crystal, space group, system, method, remark, result
Rb3(B12H12)Cl, R-3m, electrons, HSE06 + spin-orbit coupling, -, "Seebeck coefficient (1e+18 cm⁻³ doping, 300 K) -388 μV K⁻¹; Seebeck coefficient (1e+19 cm⁻³ doping, 300 K) -199 μV K⁻¹; Seebeck coefficient (1e+20 cm⁻³ doping, 300 K) -62 μV K⁻¹"
Na2UF8, I4/mmm, positive charge carriers (holes), HSE06 + spin-orbit coupling, "The holes are so heavy that they may hop rather than move in bands, which the calculation assumes", "Seebeck coefficient (1e+18 cm⁻³ doping, 300 K) 695 μV K⁻¹; Seebeck coefficient (1e+19 cm⁻³ doping, 300 K) 497 μV K⁻¹; Seebeck coefficient (1e+20 cm⁻³ doping, 300 K) 302 μV K⁻¹; Seebeck coefficient (1e+21 cm⁻³ doping, 300 K) 133 μV K⁻¹"